First-principles data

tetragonal Ba2ZrTiN4 (space group No. 99) (under biaxial strain of -1.2% in the (001) plane) was studied in PBEsol, where its lowest optical phonon frequency at Γ (imaginary shown as negative) equals 77.59 cm^-1.
Within PBEsol, rhombohedral InGa7P8 (space group No. 160) is found to have a lowest optical phonon frequency at Γ (imaginary shown as negative) of 36.69 cm^-1, a direction-averaged lattice contribution to the thermal conductivity at 300 K of 42.30 W/m-K, a lattice thermal conductivity perpendicular to the c axis at 300 K of 50.70 W/m-K, a lattice contribution to the c-axis thermal conductivity at 300 K of 25.49 W/m-K and a directionally averaged lattice thermal conductivity at 300 K without isotope scattering of 45.21 W/m-K.